Computed values

1. FeGe2TaO6 (Fm-3m): r²SCAN magnetic moment 0.2 μB/atom
2. B2NP (R3m, no. 160), neutral B-site vacancy (VB) (next to 3 N and 1 P), 28-atom simulation cell, with respect to the elemental phases: AM05 (remark: doubtful: it includes the strain energy of another functional's geometry) formation energy 0.6 eV
3. HfZr2N3(001) slab (I4/mmm, no. 139), thickness t = 6.8 Å: PBEsol work function 2.1 eV
4. TlInP2S7 (C2, no. 5), neutral native In interstitial (In_i), 33-atom supercell: PBE largest shift of a host atom 0.291 Å
5. HfZrO4 (P21), (001) surface, 15.6 Å film: PBEsol ionization potential 4.5 eV
6. Ti2PbBiO6 (R3, no. 146), 2D form, 1-layer-thick film: rVV10 calculated band gap 0.0 eV
7. CdSnO3, slab model of the (0001) surface, thickness: approx. 15 Å, indexing: ordered cell, substitution: Mg for outermost Cd: LDA electron affinity 4.7 eV
8. In2AlGaSn8P4 (P-6m2): PET-MAD-S 1.6 (machine-learned potential) elastic constant C44 10.88 GPa, highest zone-centre vibration of the computed cell 220.1 cm⁻¹